According to r2SCAN+rVV10, Ir on B's site in h-BN (P63/mmc) (remark: this charge state isn't settled) has a Bader charge of the Ir atom in charge state -2 of 0.44 e.
According to r²SCAN, an iridium dopant on a zinc site in wurtzite zinc(II) oxide has a Bader charge of the Ir atom in charge state +3 of 1.88 e, a Bader charge of the Ir atom in charge state +2 of 1.61 e, a Bader charge of the Ir atom in charge state +1 of 1.23 e and a Bader charge of the Ir atom in charge state 0 of 0.88 e.
At the r²SCAN level, an iridium dopant on a silicon site in ordered Ge$_{0.25}$Si$_{0.75}$ (P$\bar{4}$m2, tetragonal) (chemically ordered alloy, 1c position with a first shell of 4 Si at a mean radius of 2.36 Å) (remark: may be far off, from a poor partition) shows a Bader charge of the Ir atom in charge state +1 of -1.97 e, a Bader charge of the Ir atom in charge state 0 of -2.14 e and a Bader charge of the Ir atom in charge state -1 of -2.17 e.
According to r²SCAN, an iridium dopant on an aluminum site in CuAu-ordered Ga$_{0.5}$Al$_{0.5}$As (P$\bar{4}$m2, tetragonal) (chemically ordered alloy) (remark: this charge state isn't settled) has a Bader charge of the Ir atom in charge state 0 of -0.26 e and a Bader charge of the Ir atom in charge state -1 of -0.25 e.
According to r²SCAN, an iridium dopant on a hafnium site in monoclinic hafnia (remark: this charge state isn't settled) has a Bader charge of the Ir atom in charge state +2 of 2.27 e and a Bader charge of the Ir atom in charge state +1 of 2.01 e.
According to r²SCAN, an iridium dopant on an indium site in indium gallium zinc oxide (ZnInGaO$_{4}$) (R3m, rhombohedral) has a Bader charge of the Ir atom in charge state +3 of 2.23 e, a Bader charge of the Ir atom in charge state +2 of 2.06 e, a Bader charge of the Ir atom in charge state +1 of 1.79 e and a Bader charge of the Ir atom in charge state 0 of 1.43 e.
At the r²SCAN level, an iridium dopant on a gallium site in ZB gallium(III) arsenide shows a Bader charge of the Ir atom in charge state +2 of -0.20 e, a Bader charge of the Ir atom in charge state +1 of -0.23 e, a Bader charge of the Ir atom in charge state 0 of -0.29 e and a Bader charge of the Ir atom in charge state -1 of -0.36 e.
According to r²SCAN, Ir on Y's site in cubic Y2O3 (Ia-3) (on the 8a site with 6 O neighbours at a mean 2.28 Å) has a Bader charge of the Ir atom in charge state +3 of 2.27 e, a Bader charge of the Ir atom in charge state +2 of 2.02 e, a Bader charge of the Ir atom in charge state +1 of 1.73 e, a Bader charge of the Ir atom in charge state 0 of 1.36 e, a Bader charge of the Ir atom in charge state -1 of 0.93 e and a Bader charge of the Ir atom in charge state -2 of 0.37 e.
At the r²SCAN level, an iridium dopant on a silicon site in sinoite (disilicon dinitride oxide) shows a Bader charge of the Ir atom in charge state +2 of 1.71 e, a Bader charge of the Ir atom in charge state +1 of 1.58 e, a Bader charge of the Ir atom in charge state 0 of 1.37 e, a Bader charge of the Ir atom in charge state -2 of 0.58 e, a Bader charge of the Ir atom in charge state -3 of 0.23 e and a Bader charge of the Ir atom in charge state -4 of -0.20 e.
At the r²SCAN level, an iridium dopant on a silicon site in 4H-silicon carbide (Wyckoff 2b site, 4-fold coordinated by C, mean neighbour distance 1.89 Å) shows a Bader charge of the Ir atom in charge state +1 of 0.65 e, a Bader charge of the Ir atom in charge state 0 of 0.54 e, a Bader charge of the Ir atom in charge state -1 of 0.40 e and a Bader charge of the Ir atom in charge state -2 of 0.26 e.
According to r²SCAN, Ir on Ta's site in B-Ta2O5 (C2/c) has a Bader charge of the Ir atom in charge state -2 of 1.66 e.
At the r2SCAN+rVV10 level, an iridium dopant on a germanium site in α-germanium monotelluride (R3m, rhombohedral) shows a Bader charge of the Ir atom in charge state +1 of -0.20 e and a Bader charge of the Ir atom in charge state -3 of -0.73 e.
At the r²SCAN level, an iridium dopant on a silicon site in α-silicon nitride (P31c, trigonal) (Wyckoff 6c, CN = 4 (N), d$_{avg}$ = 1.74 Å) shows a Bader charge of the Ir atom in charge state -5 of -0.86 e.